DFT results

With r2SCAN+rVV10, we obtain for the SrO-terminated, hydroxylated and reconstructed tetragonal SrTiO₃(001) surface with two-Sr-bridging OH and lattice OH, after uptake of 0.8 HF per nm² (A = 1.21 nm² per surface cell) (remark: a rebuilt layer, which a real surface needn't reach) a mean Bader charge (added F bonded to 2 Sr) of -0.85 e and a mean F-Sr bond length (added F bonded to 2 Sr) of 2.454 Å.
With harmonic transition-state theory on RPBE//rev-vdW-DF2, we obtain for SiH₃N(CH₃)₂* dissociation to SiH₂N(CH₃)₂* and H* on the Co/Si-terminated CoSi(100) surface at a preadsorbed N(CH₃)₂ coverage of 3.4 nm⁻² (lateral cell area: 1.17 nm²) (remark: the layer rearranges into a higher form than its reference, and a lower one may exist; may be too fast, as any rise to the separated fragments isn't counted) a log10 of the reaction probability per collision from the gas (300 °C, if the layer doesn't block it) of -13.9.
Calculations on an N vacancy near the interface of SiO₂ deposited on the polar faces of Al₀.₂₅Ga₀.₇₅N (3.9 Å into the Al0.25Ga0.75N from interface 1, the metal face, (0001), of Al0.25Ga0.75N against SiO2, at a site bonded to 2 Al + 2 Ga) with DFT (r2SCAN) (remark: one site in one model; a metastable level in HSE06; includes a wider rearrangement of the stack; not converged with the cell's size; an unsure charge correction; the same calculation in HSE06 missed its lab check) yield a transition level above valence band of Al0.25Ga0.75N (+3/+2) of 0.07 eV.
Calculations on a single Ni adatom on monolayer h-BN under 3% of biaxial tension with transition-state theory on HSE06//r2SCAN+rVV10 with r2SCAN+rVV10's prefactor (remark: the same calculation in r2SCAN+rVV10 missed its lab check on barriers; it may desorb before it hops) yield a rate per path of hopping in the easiest direction (25 °C) of 910000 s⁻¹, a rate per path of hopping in the easiest direction (100 °C) of 1.8e+07 s⁻¹, a rate per path of hopping in the easiest direction (250 °C) of 5.5e+08 s⁻¹ and a rate per path of hopping in the easiest direction (400 °C) of 3.6e+09 s⁻¹.
Calculations on the etch step (*CH2)SiF(CH3)2 + HF(g) + NH3(g) → *CH3 + NH3(g) + SiF2(CH3)2(g) (HF breaking the last Si-C back bond, with NH3 as the proton's relay) on hydroxylated (101) face of α-cristobalite (SiO₂) bearing 4.9 Q³ silanols per nm² (1.63 nm² slab model) with HSE06-D3(BJ)//r2SCAN+rVV10 with a ωB97M-V cluster correction (remark: not checked against measurements) yield a reaction energy (from the separated reactants to the separated products) of -1.08 eV, a reaction energy (from the separated reactants to the adsorbed products, before desorption) of -2.17 eV and a desorption energy of both gaseous products of 1.09 eV.
Calculations on an O atom (bonded to 1 Ga and 2 Zn at 1.87 to 2.06 Å) in Ga-Zn-O in the amorphous phase (Ga:Zn at. ratio 1:2) (quenched sample no. 7, free of defects) with DFT (r2SCAN) (remark: such values missed their lab check; a learned potential made the glass) yield a quadrupole coupling C_Q of ¹⁷O of -3.09 MHz and a field-gradient asymmetry η of 0.71.
With RPBE//rev-vdW-DF2, we obtain for the cleavage of adsorbed SiH₂I₂ to adsorbed SiH₂I plus adsorbed I on Ni-terminated δ-Ni₂Si(100) (b < a < c) precovered to 22.9 Ni per nm² (lateral cell area: 1.05 nm²) (remark: it may split as it lands; the saddle is mainly another motion than the bond's breaking; further bonds break past the saddle) an activation barrier from the adsorbed reactant of 0.13 eV.
With optB88-vdW//rev-vdW-DF2, we obtain for SiH₃CH₃ adsorbed on Ni/Si-terminated NiSi(111) precovered with 1.9 ethylcyclopentadienyl groups per square nanometre (lateral cell area: 1.54 nm²) (remark: the same calculation in rev-vdW-DF2 missed its lab check on clean surfaces; the clean surface's cell may differ in width; it binds differently on the clean surface) a change in adsorption energy from the clean surface (positive if weaker) of 0.11 eV.
With PBE0-D3(BJ)//ωB97X-D3(BJ), we obtain for the gas-phase dissociative electron attachment e⁻ + Al(OH)(Me-amd)2 → Al(OH)(Me-amd)⁻ + Me-amd (Me-amd: N,N'-dimethylacetamidinato) (remark: not checked against measurements) a thermochemical threshold energy at 0 K of 4.15 eV.
With ωB97M-V//ωB97X-D3(BJ), we obtain for the gas-phase dissociation Hf(OMe)4(PMe3)⁺ → Hf(OMe)3(PMe3) + OCH3⁺ (rearranged) (remark: not checked against measurements) a dissociation energy at 0 K of 4.82 eV.
With optB88-vdW on rev-vdW-DF2 geometries, we obtain for an ordered monolayer of the phosphonic acid C10H6F17O3P (R-PO(OH)2 → RPO3H* + ½ H2, R = 1H,1H,2H,2H-perfluorodecyl) on bare WC(0001), ending in W (2.28 molecules/nm², 1 per cell) (remark: this kind of calculation missed its lab check; such changes were mostly too negative; noisy by about 0.05 eV) a change in work function on coating of -1.66 eV.
With DFT (r2SCAN), we obtain for Sr replacing Nb (Sr_Nb) in zeta-niobium pentoxide (remark: the spin is unsure) a unpaired electrons (charge +3) of 2, a unpaired electrons (charge +1) of 0.0, a unpaired electrons (charge 0) of 1, a unpaired electrons (charge -1) of 0.0, a unpaired electrons (charge -3) of 0.0 and a local moment on the Sr atom (charge +3, in its PAW sphere) of 0.00 μB.
With r2SCAN with half a core hole, we obtain for an O atom (neighbours Ga at 1.81 Å (which has 4 O), In at 2.12 Å (6 O), In at 2.15 Å (6 O); 1.58 Å from the defect) at an O vacancy (charge +2; the missing O was bonded to 3 In and 1 Ga; nearest metals In at 2.0 Å, Ga at 2.2 Å, In at 2.4 Å, In at 2.8 Å and Zn at 3.5 Å) in low-density non-crystalline InGaZnO₄ (mass density 4.75 g/cm³) (broadened by 1 eV, energy scale aligned to the experimental peak of ZnO) (remark: such values missed their lab check; a learned potential made the glass) an onset of the O K-edge absorption (where the cross-section reaches 0.25 Mb) of 531.50 eV, a centroid of the O K-edge absorption (over 528 to 548 eV) of 538.93 eV, a peak energy of the O K-edge absorption (1st of 2 peaks) of 533.5 eV and a peak energy of the O K-edge absorption (2nd of 2 peaks) of 540.3 eV.
With r2SCAN+rVV10, we obtain for the etch step (*As)2(*AsH)GaF → the surface without it + GaF(g) (GaF leaving; once the site has reacted with 1 HF) on clean (110) facet of GaAs (1.35 nm² slab model) (remark: not checked against measurements; a spin crossing wasn't calculated; a structure isn't fully relaxed; it's only for a move to another site; the saddle may be that of another motion) an activation barrier of 2.66 eV and a reverse barrier (from the adsorbed products) of 0.97 eV.
Calculations on Cl replacing C (Cl_C) in 3C-silicon carbide (F-43m, cubic) (spin state with total moment 1 μB for defect charge +2 and 0 μB for defect charge +1) with DD-r2SCAN yield a mass-weighted displacement ΔQ between the charge states (+2/+1) of 0.28 amu^½ Å and a largest displacement of an atom between the charge states (+2/+1) of 0.02 Å.
Calculations on an N dangling bond (backed by two Si) with added Cl near the interface of nitrided SiO2 on Si(001) (2.0 Å from interface 2 on the amorphous SiO₂ side) with HISS (remark: one site in one model; the site was built around H, so may be tight; a lower structure may be missing; not checked against measurements) yield a passivation reaction energy (negative if exothermic) exchanging atoms with Cl2 molecules (Fermi level at mid-gap of Si) of 0.48 eV and a passivation reaction energy (negative if exothermic) from HCl, releasing 1/2 H2 (Fermi level at mid-gap of Si) of 1.50 eV.
Calculations on Pt replacing Al (Pt_Al) in wurtzite aluminum nitride (spin state with total moment 3 μB for defect charge 0 and 2 μB for defect charge -1) with hybrid DFT (HSE06) (remark: such values missed their lab check) yield an emission width at 0 K (electron capture at charge 0) of 0.43 eV and an emission width at 0 K (hole capture at charge -1) of 0.44 eV.
With DFT (r2SCAN), we obtain for rhodium (Fm-3m, cubic) (under uniaxial strain perpendicular to (110), in-plane lattice parameters fixed) (remark: run without spin, though a magnetic state lies lower at the highest stress) a strain energy (at 1.2% tensile strain) of 3.0 meV/atom, a strain energy (at 3% tensile strain) of 18.0 meV/atom, a strain energy (at 6% tensile strain) of 65.0 meV/atom and a strain energy (at 9% tensile strain) of 131.3 meV/atom.
Calculations on an O atom (of a hydroxyl; neighbours Ga at 1.94 Å (which has 4 O), In at 2.29 Å (5 O), In at 2.35 Å (6 O); H at 0.978 Å; 0.98 Å from the defect) at interstitial H (charge +1; as a hydroxyl; nearest metals Ga at 2.4 Å, In at 2.6 Å, In at 2.7 Å, In at 3.4 Å and In at 3.6 Å) in In-Ga-O in the amorphous phase (In:Ga at. ratio 3:1) (broadened by 1 eV, energy scale aligned to the experimental peak of ZnO) with r2SCAN with a full core hole (remark: such values missed their lab check; a learned potential made the glass) yield an onset of the O K-edge absorption (where the cross-section reaches 0.25 Mb) of 534.31 eV, a centroid of the O K-edge absorption (over 528 to 548 eV) of 539.24 eV, a peak energy of the O K-edge absorption (1st of 3 peaks) of 536.3 eV, a peak energy of the O K-edge absorption (2nd of 3 peaks) of 540.4 eV and a peak energy of the O K-edge absorption (3rd of 3 peaks) of 543.5 eV.
Calculations on the I adatom on the (111) surface of copper (Fm-3m, cubic) (unreconstructed stepped (332) surface, 11.7 Å wide terraces, close-packed B steps with triangular microfacets, I adsorbed in fcc hollows at the terrace center every 7.6 Å parallel to the step, each bound to 3 terrace Cu) with DFT (PBEsol) (remark: converged only to about 0.04 eV) yield a change in the work function from the clean surface's of -0.16 eV.
Calculations on the band of the O-Si stretch of Si bonded to three C and O (one mode per cell) at the reacting site after the step SiMe3(NMe2) → SiMe3* + NMe2* on pristine MgO(100) (A_cell = 1.4 nm²) with r2SCAN+rVV10 (remark: the product may have lower forms) yield a mean length of the stretching bonds of 1.697 Å, a Cartesian force constant between the bond's two atoms (along the bond) of 17.2 eV/Å² and a share of the named motion in the band of 51 %.
With r2SCAN+rVV10, we obtain for hydroxylated α-Al₂O₃(0001) at 15.3 bridging OH per 100 Å², after replacing 5.1 OH per 100 Å² by Br (A = 1.37 nm² per surface cell) (remark: a rebuilt layer, which a real surface needn't reach) a shift of the vacuum level from the unmodified surface (against the potential deep in the slab) of 2.79 eV.
Calculations on P on Al's site in AlSb (F-43m) (charge +1, 1 unpaired electron, no free-carrier scattering, 1e20 defects/cm³) with PBEsol (partly with r2SCAN force constants) + T-matrix and Boltzmann transport (remark: the same calculation in r2SCAN missed its lab check on dopants that give free carriers; the defect's scattering is probably a little low; leaves out scattering by the defect's spin or reorientation; from a small supercell, whose images affect the defect strongly) yield a lattice thermal conductivity at 300 K (with only the defect's force-constant change) of 22.4 W/(m K).
Calculations on a Zn atom (bonded to 4 O at 1.88 to 2.14 Å) in Ga-Zn-O in the amorphous phase (Ga:Zn at. ratio 2:1) (quenched sample no. 6, free of defects) with DFT (r2SCAN) (remark: such values missed their lab check; a learned potential made the glass; the sign means little, as η is near 1) yield a quadrupole coupling C_Q of ⁶⁷Zn of -26.8 MHz and a field-gradient asymmetry η of 1.